First-principles data

Within r2SCAN, Ir$_3$Cu$_5$ [R$\bar{3}$m] is found to have a mean atomic volume of 12.8 A^3/atom. Within r2SCAN+rVV10, monoclinic SbSiTe4 [#12] is found to have a ρ$_{calc}$ of 5.52 g/cm³, a signed distance to the hull of all other phases (positive above) of 77 meV per atom, an E$_{coh}$ per atom of 2.98 eV/atom and a DOS at the Fermi level of 0.18 per eV per atom.